## CoLa₈O (space group P-3m1, #164)
DFT (r2SCAN) results
density: 6.07 g/cm³
energy above competing phases: 65 meV/atom
cohesive energy: 4.48 eV/atom
states at Fermi level: 0.81 per eV per atom

## NaCl-type mercury polonide
r²SCAN+rVV10 results
energy of formation: 0.01 eV per atom